Computed values

DFT-HSE06 run on Mn2Bi (P4/nmm) (remark: not the ground state; doubtful) finished: bulk modulus = 53 GPa